First-principles data

Q: What does rev-vdW-DF2 give for splitting of CH3OH* into CH3* + OH* on the mixed aluminum/scandium-terminated Al3Sc(111) surface (remark: not checked against measurements)?
A: The energy of reaction with all species adsorbed separately is -1.50 eV.

Task: estimate the HSE06 result for a vacant In site in cubic In2O3 (In site with 6 O ligands, mean bond length 2.19 Å, net spin moment 3 μB when the charge is +2 and 2 μB when it is +1) (remark: the same atoms are lower as another defect; the spin is unsure; such values missed their lab check).
Answer: Franck–Condon energy EFC in final charge state +2, from the ground-state geometry of initial charge state +1 0.88 eV, S (q = +2, from the q = +1 geometry) 28, effective harmonic phonon energy of the q = +2 potential energy curve in the +2/+1 configuration coordinate diagram 27 meV, Franck–Condon energy EFC in final charge state +1, from the ground-state geometry of initial charge state +2 1.09 eV, S (q = +1, from the q = +2 geometry) 31 and effective harmonic phonon energy of the q = +1 potential energy curve in the +2/+1 configuration coordinate diagram 31 meV

Task: estimate the one-shot HSE06 on r2SCAN+rVV10 orbitals and geometries result for a free-standing (100) slab of polar orthorhombic (Pca21) ZrO2 with 6 cation layers (polar axis: c, adsorbed H2O: 1 per face, cell area: 26 Å²) (remark: not checked against measurements; sensitive to the arrangement of H; the k-mesh can miss a band edge).
Answer: χ (bulk CBM, two-surface average) 2.31 eV

Q: What does r2SCAN give for a Cd dopant on a Si site in alpha-quartz O2Si (#154) (spin state with total moment 0 μB for defect charge 0 and 1 μB for defect charge -1) (remark: it has rearranged away from the named sites; a lower electronic state was found; such energies were too low in their lab check)?
A: The Eem^vert (e⁻ capture, initial q = 0) is 0.31 eV, the vertical photoionisation energy for electron release from charge state -1 is 6.22 eV, the Eem for hole capture at q = -1 (vertical, if radiative) is 0.39 eV and the E_opt (vertical), hole photoionization to the valence band from charge 0 is 6.30 eV.

Q: What does transition-state theory on r2SCAN+rVV10 give for the reaction C(CH3)3* → H* + CH2C(CH3)2(g) (β-hydride elimination; the group's β H atom goes to a surface Si atom that is two bonds from its site) at the two atoms of one dimer (Si-C(CH3)3 and Si-H) on otherwise clean Si(001)-(2×1) surface (A = 2.36 nm² per surface cell) (remark: not checked against measurements; a state with two lone dangling bonds may have a lower, spin-polarized form)?
A: The log10 of the rate constant in s⁻¹ at 400 °C is 0.0, the log10 of the rate constant in s⁻¹ at 600 °C is 3.1, the log10 of the rate constant in s⁻¹ at 800 °C is 5.0 and the log10 of the rate constant in s⁻¹ at 1000 °C is 6.4.

Task: estimate the a collision-limit estimate on PBE0-D3(BJ) result for the gas-phase reaction ZnMe(nPr) → ZnMe + nPr (remark: not checked against measurements).
Answer: log10 of the upper limit to the high-pressure-limit rate constant (s⁻¹) at 200 °C -11.4, log10 of the upper limit to the high-pressure-limit rate constant (s⁻¹) at 300 °C -6.2 and log10 of the upper limit to the high-pressure-limit rate constant (s⁻¹) at 400 °C -2.5

Task: estimate the PBE0-D3(BJ) result for the gas-phase reaction AlMe2F → AlMeF + Me.
Answer: initial-state Al-C bond length for the ligand that is lost 1.942 Å, Wiberg-Mayer bond order to the leaving group (total) 0.82, reciprocal of the compliance constant of the bond that breaks 238 N/m, sum of Bader atomic charges over the leaving ligand in the reactant -0.74 e and vertical electronic dissociation energy (unrelaxed fragments) 387 kJ/mol

Q: What does RPBE-D3//r2SCAN+rVV10 give for NiCp2 adsorbed on bare Ge(100), with buckled dimers (p(2×2)) (coverage 0.78 per nm², intact) (remark: the same calculation in r2SCAN+rVV10 missed its lab check; partly dissociated, with a bond stretched by over 18%)?
A: The E_ads (negative for stable adsorption) is -1.84 eV.

Task: estimate the HSE06 ΔSCF on r2SCAN+rVV10 geometries result for a Ga atom (bonded to 3 C, and to O of the surface) of intact adsorbed GaEt3 on monoclinic HfO2(-111) hydroxylated to 2.3 bridged and 2.3 terminal OH groups/nm² (areal coverage of 0.76 per square nanometer) (remark: not checked against measurements).
Answer: core-level Ga 2p3/2 binding-energy shift (relative to Ga bonded to 3 C in gaseous GaEt3) -1.79 eV

Task: estimate the HSE06 on r2SCAN geometries result for an O atom (bonded to 3 In and 1 Zn; 2.65 Å from the defect) at interstitial H (charge -1; as H on metal; nearest metals In at 1.8 Å, Zn at 2.1 Å, In at 2.6 Å, Zn at 2.8 Å and In at 3.0 Å) in amorphous In-Ga-Zn-O (In:Ga:Zn = 4:1:1) (remark: such values missed their lab check; a learned potential made the glass; usually not the lowest form at this charge).
Answer: ¹⁷O quadrupole coupling constant (C_Q) 2.21 MHz

Q: What does r2SCAN+rVV10 give for Er-doped wurtzite AlN with Er on 16.7% of cation sites (zero pressure, one Al40Er8N48 SQS) (remark: not checked against measurements)?
A: The cell parameter a is 3.218 Å and the unit-cell edge c is 5.067 Å.

Task: estimate the rev-vdW-DF2 result for the reaction Ru(C2H5)Cp(CO)2* → Ru(cyclo[CCHCHCHCH])(C2H5)(CO)2* + H* on Ru(10-11).
Answer: stretched C-H bond length in the TS geometry (bond breaking) 1.50 Å, imaginary frequency of the transition state (magnitude, rigid slab) 929 1/cm, net adsorbate charge at the transition state from Bader analysis -1.20 e and zero-point vibrational energy correction to the forward reaction barrier -0.18 eV

Task: estimate the a collision-limit estimate on PBE0-D3(BJ) result for the gas-phase reaction [IrCl(CO)2]2 → 2 IrCl(CO)2 (remark: not checked against measurements).
Answer: log10 of the upper limit to the high-pressure-limit rate constant (s⁻¹) at 200 °C -4.2, log10 of the upper limit to the high-pressure-limit rate constant (s⁻¹) at 300 °C 0.1 and log10 of the upper limit to the high-pressure-limit rate constant (s⁻¹) at 400 °C 3.0

Task: estimate the a collision-limit estimate on ωB97M-V//PBE0-D3(BJ) result for the gas-phase reaction SeH(OSiMe3) → SeH + OSiMe3 (remark: not checked against measurements).
Answer: log10 of the upper limit to the high-pressure-limit rate constant (s⁻¹) at 200 °C -11.0, log10 of the upper limit to the high-pressure-limit rate constant (s⁻¹) at 300 °C -6.0 and log10 of the upper limit to the high-pressure-limit rate constant (s⁻¹) at 400 °C -2.5

Task: estimate the r2SCAN result for an O atom (of a hydroxyl; neighbours Ga at 1.96 Å (which has 5 O), Ga at 2.02 Å (5 O), Ga at 2.30 Å (5 O); H at 0.974 Å; 0.97 Å from the defect) at interstitial H (charge -1; as a hydroxyl; nearest metals Ga at 2.5 Å, Ga at 2.6 Å, Ga at 2.6 Å, Ga at 2.7 Å and Ga at 2.8 Å) in amorphous Ga-Zn oxide (Ga:Zn = 5:1) (remark: not checked against measurements; a learned potential made the glass; metals trap two of the electrons, and in HSE06 such forms are almost never as stable as charge +1; without the cell's charged background, about 0.2 eV higher per unit of positive charge; with the core hole its sign may differ).
Answer: initial-state O 1s binding energy relative to the average for oxygen in the defect-free film 1.12 eV and initial-state oxygen 1s core-electron binding energy minus that of the same atom without the defect 1.25 eV

Q: What does HSE06 give for C in an interstitial position in zinc blende GaP (remark: a lower state may be missing; this method missed its lab check on levels)?
A: The ZPL position for electron capture by a center of charge +1 is 1.30 eV, the relaxation energy for electron capture in charge state +1 is 0.17 eV, the mean phonon energy Eph for capture of an electron by the +1 charge state is 42 meV, the classical electron capture barrier ΔEb (initial charge +1) is 1.94 eV, the peak photon energy emitted if electron capture by the +1 charge state is radiative is 1.13 eV and the PL band width W(300 K) for electron capture by the +1 state is 0.24 eV.